Computed values

Sc,F-codoped polar orthorhombic HfO₂ (Pca2₁) with Sc on 12.5% of cation sites and F on 6.25% of anion sites, no applied stress, one quasirandom Hf₂₈Sc₄O₆₀F₄ supercell, single-domain homogeneous reversal, Pbcm-mediated, O crossing from one side of the cation planes to the other | LDA (remark: the same calculation in r2SCAN+rVV10 missed its lab check; real films switch at far lower fields) | forward-switching intrinsic Ec, from the steepest gradient of the energy–polarization path 17.1 MV/cm | intrinsic coercive field for backward switching, from the steepest slope of the energy path 17.3 MV/cm